Calculated properties

When the gas-phase reaction B(CH3)3 + PH3 → CH3B(CH3)PH2 + CH4 is calculated with PW6B95-D3(BJ)//ωB97X-D3(BJ), the reaction enthalpy at 298 K is -20.6 kJ/mol.
We ran CCSD(T)//ωB97X-D3(BJ) on the oxidative addition Pt(CH3)2(CO)(g) + H2O(g) → PtH(CH3)2(OH)(CO)(g) (remark: the same calculation in ωB97M-V missed its lab check on transition metals' reaction enthalpies; a species has a lower, rearranged form) and found that its reaction enthalpy at 298 K is 38.7 kJ/mol.